First-principles data

Calculations on the (101) face of RhNi4Al5 (space group P4/mmm) (8.5 Å film) with SG4 yield a DOS within ~0.2 eV of EF of 0.480 states/eV per atom.
Calculations on the (100) face of IrPt4Pd3 (space group I4/mmm) (9.7 Å film) with LDA (remark: doubtful) yield a DOS within ~0.2 eV of EF of 1.747 states/eV per atom.
With v2-sregTM, we obtain for Pd4Au4Bi (space group I4/mmm) a DOS within ~0.2 eV of EF of 0.369 states/eV per atom.
With SCAN+rVV10, we obtain for the (111) face of PuRh3 (space group Pm-3m) (4.5 Å film) a DOS within ~0.2 eV of EF of 4.400 states/eV per atom.